Computed values

MACE-MPA-0 (machine-learned potential) predicts that anti-K2NiF4-type Sr₄Sb₂O has a polycrystalline shear modulus in the Voigt-Reuss-Hill approximation of 26.60 GPa, an aggregate Young's modulus Y (VRH) of 65.65 GPa, a C11 of 81.11 GPa, a C12 of 19.92 GPa, a C13 of 22.48 GPa and a C33 of 78.50 GPa. GGA-PBE predicts that a neutral N monovacancy (VN) (site 1 of 2) in beta-silicon nitride (28-atom cell) has an avg. 1NN radial relaxation around the defect (+ outward, − inward) of -0.100 angstrom and a maximum atomic displacement in the host lattice of 0.202 angstrom. SevenNet-0 (machine-learned potential) predicts that Sn₂GeSiO₈ (space group C2) (remark: doubtful: the cell and its end members may not have kept one structure) has a mixing energy relative to Ge₃SiO₈ and Sn₃SiO₈ in the C2 structure of -10.44 meV atom⁻¹. GGA-PBEsol predicts that ZrTi₃Mo₄Si₈ (space group C2) has a density of states within about 0.4 eV of the Fermi energy of 0.606 states/eV per atom. revTPSS predicts that rock-salt magnesium oxide has a calculated band-gap energy of 4.68 eV. As measured, it has a band gap of 7.8 eV (direct). r2SCAN meta-GGA gives a free-standing 2D crystal of Sb₂SeTe₂ (space group Pm) (2 layers) (remark: doubtful) a conduction band minimum below the vacuum level of 4.55 eV. GGA-PBEsol gives BeHgZnTe₃ (space group Cm) an atomic volume of 27.7 Å³/atom. HSE06 hybrid DFT predicts that a (110)-oriented rock-salt cesium chloride surface (12.2 Å film) has a calculated direct gap E_g,dir of 5.370 eV. When bulk CsCl (Pm-3m) is measured, the band gap is 8.3 eV.